SevenNet-0 (machine-learned potential) gives CsYLuF<sub>7</sub> (space group Amm2) a Voigt–Reuss–Hill shear modulus of 30.40 GPa, a Young's modulus (Voigt–Reuss–Hill average) of 78.90 GPa, a ν (Hill average) of 0.298, a longitudinal sound velocity v<sub>l</sub> (polycrystalline) of 4.615 km/s, an aggregate shear-wave velocity V<sub>S</sub> of 2.476 km/s and an elastic-constant Debye temperature T<sub>D</sub> of 315.6 K.

PBEsol predicts that SbBiTeSe2 (space group Cm) (remark: doubtful: it includes the strain energy of another functional's geometry) has a formation enthalpy of -0.24 eV atom⁻¹.